Compound  Symmetry  Theory  Result
Cu4O(PO4)2  P-1  r2SCAN meta-GGA  electron density of states mass 7.3 m_e; effective density of conduction states at 300 K 4.9e+20 per cm³; distance to the next conduction band of its spin 0.00 eV; hole mass 12 m_e; hole density of states mass 9.5 m_e; effective density of valence states at 300 K 7.4e+20 per cm³
Li5Ca7Sn11  Cmcm  r2SCAN meta-GGA  calculated band gap with spin-orbit coupling 0.00 eV
CsInF4·2H2O  C2/c  r2SCAN meta-GGA  electron effective mass 0.56 electron masses
CaCoTeO6  Cc  r²SCAN+U  electron mass (at 12° from the normal to the bc plane) 20 m_e; electron mass (along b) 28 m_e
BaCuPu2N4  Cmcm  HSE06 hybrid DFT  calculated gap of one spin 2.39 eV
La2IrCuAs2O2  P-4m2  r2SCAN meta-GGA  states at Fermi level with spin-orbit coupling 0.38 per eV per atom
RbNa2LiI4  Cmcm  r²SCAN+rVV10  quadrupole coupling size (Na) 0.483 MHz; highest NQR line (Na) 0.244 MHz; field gradient Vzz (Li) -0.016 ×10²¹ V/m²; field gradient's asymmetry (Li) 0.21; quadrupole coupling size (Li) 0.016 MHz; highest NQR line (Li) 0.008 MHz
Na2MnNpTe4  P2/m  r²SCAN+rVV10  volume 30.0 Å³ per atom
SrCa2Mg2Ga2  R-3m  r2SCAN meta-GGA  states at the Fermi level 0.32 per eV per atom
AgCu2GaTe4  I-42m  r²SCAN+rVV10  electrons per atom (filled shells, Ga 4p) 1.9; electrons per atom (filled shells, Te 5s) 1.8; band centre from the Fermi level (filled shells, Te 5s) -11.34 eV; electrons per atom (filled shells, Te 5p) 4.5; band centre from the Fermi level (filled shells, Te 5p) -2.79 eV
NdTiGe  P4/nmm  r2SCAN meta-GGA  net moment without 4f moments 1.64 μB per formula unit; magnetisation without 4f moments 0.28 T; spin polarisation at Fermi level percent without 4f moments -21
BaLa2Co3O9  P-1  r²SCAN+U  field gradient Vzz (Ba) 6.30 ×10²¹ V/m²; field gradient's asymmetry (Ba) 0.25; quadrupole coupling size (Ba) 35.9 MHz; highest NQR line (Ba) 18.1 MHz
Cs2NaYAt6  Fm-3m  HSE06 hybrid DFT  calculated band gap 3.62 eV
LiCr5S8  Cm  HSE06 hybrid DFT  calculated band gap 2.08 eV
Pd4Pt4Sn  I4/mmm  r2SCAN meta-GGA  interband ε2 (3 eV) 11; interband ε2 (5 eV) 5.0
Ba2AlIr3O12  R-3m  r2SCAN meta-GGA  plasma frequency 0.38 eV; rms Fermi velocity 1.03 ×10⁵ m/s; resistivity times mean free path 402 ×10⁻¹⁶ Ω m²; lowest plasma frequency 0.13 eV; highest plasma frequency 0.46 eV; resistivity times mean free path along best axis 288 ×10⁻¹⁶ Ω m²
YMg7  Fm-3m  r2SCAN meta-GGA  nearest neighbours (Mg–Mg) 3.26 Å; nearest neighbours (Y–Mg) 3.26 Å
MgHg4Se5  P3m1  r²SCAN+rVV10  volume 28.4 Å³ per atom
FeSi4As4  P1  r2SCAN meta-GGA  band centre from the valence band top (filled shells, As 4p) -3.64 eV
Li2SnSiS4  Cm  r²SCAN shifted to the HSE06 gap  refractive index at 589 nm (at 56° from a) 2.52; refractive index at 589 nm (at 16° from c) 2.62; refractive index at 589 nm (along b) 2.87
HfRh6In5  Cmmm  r2SCAN meta-GGA  unscreened plasma energy of free electrons 3.88 eV; least unscreened plasma energy over polarisations 3.06 eV; lowest plasmon 12.42 eV; sunlight absorbed by an opaque piece 47 %; daylight through a 10 nm film 25 %; width of hyperbolic range 0.00 eV
Sr3CaPa2N6  C2/m  r2SCAN meta-GGA  volume 16.8 Å³ per atom
NiSc7Cl12  R-3  r2SCAN meta-GGA  shear modulus 21.1 GPa; Young's modulus 51.6 GPa; Poisson ratio 0.23; density 2.88 g/cm³; hydrostatic bulk modulus 31.3 GPa; universal anisotropy index 0.31
Mg14CdZnO16  Pmmm  GW (G0W0@r²SCAN)  quasiparticle weight at valence top 0.80; quasiparticle weight at conduction bottom 0.85; calculated band gap with spin-orbit coupling 5.06 eV
Sc4ON3  Pm-3m  r2SCAN meta-GGA  electrons per atom (filled shells, Sc 3d) 1.5; band centre from the Fermi level (filled shells, Sc 3d) -4.15 eV; electrons per atom (filled shells, O 2p) 5.0; band centre from the Fermi level (filled shells, O 2p) -6.81 eV; electrons per atom (filled shells, N 2p) 4.3; band centre from the Fermi level (filled shells, N 2p) -4.16 eV
Ag2CdSnSe4  I-42m  HSE06 hybrid DFT  calculated band gap 0.71 eV
NiAuF6  C2/c  r²SCAN+U shifted to the HSE06 gap  calculated onset above band gap 0.29 eV; onset of direct absorption at 10 per μm 2.50 eV; direct absorption at 589 nm 0.00 per μm; efficiency of an ideal solar cell 0.5 μm thick by direct absorption 11.7 %
Ca5Zn2Sn  I4/mcm  r2SCAN meta-GGA  resistivity times mean free path along worst axis 38.7 ×10⁻¹⁶ Ω m²; spin polarisation of current 10 %
PbGaIO6  P312  r2SCAN meta-GGA  energy above hull 0.0 meV/atom; cohesive energy 3.74 eV/atom; density 6.64 g/cm³; formation energy with spin-orbit coupling -1.028 eV/atom
La2Ni2GeSi  P4mm  r2SCAN meta-GGA  nearest neighbours (Ni–Si) 2.38 Å; nearest neighbours (Ni–Ge) 2.46 Å; nearest neighbours (La–Ni) 2.96 Å
Ga5Al2  P4/mbm  r2SCAN meta-GGA  shear modulus 16.2 GPa; Young's modulus 44.9 GPa; Poisson ratio 0.38; density 5.49 g/cm³; hydrostatic bulk modulus 64.7 GPa; universal anisotropy index 0.76
Ca6N3HI2  P-3m1  r²SCAN + spin-orbit coupling  valence spin splitting 0.00 meV; valence spin splitting coefficient α 0.00 eV Å; conduction spin splitting 0.00 meV; conduction spin splitting coefficient α 0.00 eV Å